DFT results

Calculations on MgHg3Te4 [I-42m] with r2SCAN+rVV10 yield a heat of formation of -0.36 eV per atom.
Calculations on MnTh2N3 [Immm] with r2SCAN yield a heat of formation of -1.56 eV per atom.
Calculations on UW4Te11O48 [P-1] with r2SCANh yield a heat of formation of -1.39 eV per atom.
Calculations on ReNi23Si8 [P4/mmm] with r2SCAN yield a heat of formation of -0.39 eV per atom.
Calculations on Li2Ni2Al3 [I4/mmm] with r2SCAN yield a heat of formation of -0.44 eV per atom.
With r2SCAN, we obtain for NaSr4SiS4 [P-42m] a heat of formation of -1.94 eV per atom.
Calculations on Ba4Pd2HfO8 [Cmmm] with HSE06 yield a heat of formation of -2.38 eV per atom.
With r2SCAN+rVV10, we obtain for CuHg2AlTe4 [I-4] a heat of formation of -0.28 eV per atom.